Calculated properties

compound; space group; system; theory; electronic DOS in a window of about ±0.4 eV centered on the Fermi energy [states/eV per atom]
NiAs; Cm; Sb substituting for As (site 2 of 2), 1 in 18; PBEsol; 0.536